formula  space group  system  method  remark  bulk modulus [GPa]
BaSrPBr  R3m, #160  -  r2SCAN  -  31
AgNi3Cu2  P-3m1, #164  -  PET-OMat-S (machine-learned potential)  -  156
CoPd3Ge2  P3m1, #156  -  PET-OMat-S (machine-learned potential)  -  138
Zr2Co2Ni  Immm  -  EAM (force field)  -  145
Hf4Mn  I4/m  -  PBEsol  -  121
ordered W0.5Mo0.5Pt  P4/mmm, #123  -  SevenNet-l3i5 (machine-learned potential)  -  293
AsSbSTe2  Cm, #8  -  PET-OMat-S (machine-learned potential)  doubtful: it relaxed to a cell whose proportions differ from the given one's by over 8%  16
KPtF3  Pm-3m, #221  -  PBEsol  -  83
CaMg6La  P-6m2, #187  -  MACE-MPA-0 (machine-learned potential)  -  29
RhNiP  P4/nmm, #129  -  PBEsol  -  252
NbIr2  P6/mmm  -  r2SCAN  -  295
Ga4PAsSb2  Amm2  at 1 GPa  r2SCAN  -  69